DFT results

In(EtCp) adsorbed on bare Cu(111), coverage 1.14 per nm², intact; rev-vdW-DF2; shortest In_ads–Cu_surf bond distance 2.65 Å